Computed values

- BaPtZn2Sn (space group I4mm): r2SCAN meta-GGA unscreened Drude ħω_p 4.17 eV, minimum Drude plasma frequency over polarization directions 4.11 eV, energy of the lowest-lying plasmon 11.22 eV, localized surface plasmon resonance quality factor −ε_1/ε_2 at 633 nm 0.28, solar absorptance of an opaque sample 39 %, T_lum (film thickness 10 nm) 22 %
- monoclinic Mg2Cu2Ge (space group C2/c, no. 15): r2SCAN meta-GGA unscreened Drude ħω_p 4.96 eV, minimum Drude plasma frequency over polarization directions 3.90 eV, energy of the lowest-lying plasmon 13.82 eV, localized surface plasmon resonance quality factor −ε_1/ε_2 at 633 nm 0.14, solar absorptance of an opaque sample 36 %, T_lum (film thickness 10 nm) 21 %
- hexagonal BaLaPd8B2 (space group P6/mmm, no. 191): r2SCAN meta-GGA unscreened Drude ħω_p 3.37 eV, minimum Drude plasma frequency over polarization directions 2.59 eV, energy of the lowest-lying plasmon 8.79 eV, solar absorptance of an opaque sample 45 %, T_lum (film thickness 10 nm) 24 %, width of the photon-energy range with hyperbolic dispersion 0.00 eV
- YRhCuSi2 (space group I-4m2): r2SCAN meta-GGA unscreened Drude ħω_p 4.97 eV, minimum Drude plasma frequency over polarization directions 4.31 eV, energy of the lowest-lying plasmon 16.41 eV, localized surface plasmon resonance quality factor −ε_1/ε_2 at 633 nm 0.43, solar absorptance of an opaque sample 41 %, T_lum (film thickness 10 nm) 41 %